Computed values

r2SCAN+rVV10 predicts that IrO2H in Pnnm, orthorhombic has a magnetic moment of 0.00 μ_B/atom. a learned potential, which relaxed it where DFT didn't predicts that Ba3Mn2O5 in I2_13, cubic has a relaxed volume (MLIP only) of 20.41 Å³ per atom, a formation energy ΔEf predicted by a machine-learned interatomic potential (MLIP) for its own relaxed structure of -2.246 eV atom⁻¹ and an energy above hull after MLIP-only relaxation of 327 meV/atom. r2SCAN+rVV10 gives CsCdAs in P6_3/mmc, hexagonal a Debye average elastic wave velocity (vm) of 2.08 km/s, a maximum speed of sound in any direction of 3.83 km/s, a minimum sound velocity over all directions of 1.64 km/s, a polycrystalline acoustic impedance of 16.8 MRayl and a κ_min (Cahill, 300 K) of 0.36 W m-1 K-1. DFT-HSE06 gives Lu2GeO5 in Cmc2_1, orthorhombic a calculated minimum direct energy gap of 4.12 eV, a mass density of 7.96 g/cc and a decomposition energy (negative if stable) of 105 meV/atom. r2SCAN+U predicts that K2MnV2O7 in P-42_1m, tetragonal has a mass density of 2.82 g/cc and a decomposition energy (negative if stable) of -25 meV/atom. HSEsol predicts that CsLuI4 in P2/c has a ΔEf of -1.57 eV atom⁻¹. DFT-r2SCAN gives Li5Ca3MnN6 in Pnma, orthorhombic a magnetic moment of 0.00 μ_B/atom. DFT-HSE06 predicts that PbIF in P4/nmm has a calculated band-gap energy of 3.14 eV.